DFT results

copper (Fm-3m, #225), random substitution of copper by sulfur, concentration of 5.8 per 100 host sites; GGA-PBEsol; density of states at the Fermi level: 0.29 states/(eV atom)
zirconium trialuminide (I4/mmm, #139), freestanding 0.44 nm thick membrane with (101) surface orientation, made, D0₂₃ structure, symmetric Al-terminated slab of 9 layers, cut 0.49 Å above the next Al atomic plane; r2SCAN meta-GGA (remark: the relaxation wasn't fully converged; magnetic here, unlike the bulk, perhaps spuriously; functionals differ widely on its moments); density of states at the Fermi level: 0.614 states/(eV atom)
TaC (Fm-3m), free-standing 0.89 nm thick (100) film, 4 atomic layers; PBEsol on rescaled r²SCAN geometries; density of states at the Fermi level: 0.290 states/(eV atom)
cobalt disilicide (Fm-3m, #225), random substitution of silicon by aluminum, 9% of Si sites, equivalent to 5.8 per 100 total lattice sites; GGA-PBEsol; density of states at the Fermi level: 0.40 states/(eV atom)
nickel (Fm-3m, #225), freestanding 1.1 nm thick membrane with (110) surface orientation, made, 9-atomic-layer-thick film; GGA-PBEsol; density of states at the Fermi level: 1.87 states/(eV atom)
triniobium aluminide (Pm-3n, #223), freestanding [111]-oriented nanowire, 0.77 nm in diameter,, 24-atom Al6Nb18 repeat unit; PBEsol on rescaled r²SCAN geometries (remark: functionals differ widely on its moments); density of states at the Fermi level: 1.34 states/(eV atom)
amorphous-phase Ti45Al30N25, melt-quench model; r²SCAN on PBEsol geometries (remark: a learned potential made the glass); N(EF): 0.52 states/(eV atom)
Ta (Im-3m), randomly placed In atoms on Ta sites, 12.0 per 100 lattice sites; LDA on PBEsol geometries; density of states at the Fermi level: 0.97 states/(eV atom)
aluminium (Fm-3m, #225), random substitution of aluminum by tungsten, concentration of 5.8 per 100 host sites; GGA-PBEsol; density of states at the Fermi level: 0.41 states/(eV atom)
nickel monosilicide (Pnma, #62), freestanding 1.11 nm thick membrane with (001) surface orientation, made, 16-atomic-layer slab, Si-terminated on both sides, unrelaxed spacing of 0.59 Å to the subsurface Ni layer, ordered N adlayer of 5.9 atoms/nm² on the top surface; PBEsol on rescaled r²SCAN geometries; N(EF) per atom of the conductor: 0.457 states/(eV atom)
ditantalum silicide (I4/mcm, #140), freestanding 1.16 nm thick membrane with (110) surface orientation, made, 11-atomic-layer slab, Ta-terminated on both sides, unrelaxed spacing of 0.75 Å to the subsurface Si layer; r2SCAN meta-GGA; density of states at the Fermi level: 0.701 states/(eV atom)
Cu2Al3 (P-3m1, #164), freestanding 0.82 nm thick membrane with (11-20) surface orientation, made, 4-atomic-layer-thick film; PBEsol on rescaled r²SCAN geometries; density of states at the Fermi level: 0.294 states/(eV atom)
nickel monoaluminide (Pm-3m, #221), freestanding [111]-oriented nanowire, 1.92 nm in diameter,, 122-atom Al61Ni61 repeat unit; r2SCAN meta-GGA; density of states at the Fermi level: 0.514 states/(eV atom)
Cu3Al (Pmmn, #59), freestanding 0.45 nm thick membrane with (001) surface orientation, made, a shorter than b, 4 atomic layers, Al/Cu-terminated on both faces, cut 0.77 Å above the next Cu layer; r2SCAN meta-GGA; density of states at the Fermi level: 0.405 states/(eV atom)
elemental ruthenium (P6_3/mmc, #194), random substitution of ruthenium by copper, concentration of 12.0 per 100 host sites; GGA-PBEsol; density of states at the Fermi level: 0.86 states/(eV atom)
wolfram (Im-3m, #229), random substitution of tungsten by copper, concentration of 3.0 per 100 host sites; LDA on PBEsol geometries; density of states at the Fermi level: 0.48 states/(eV atom)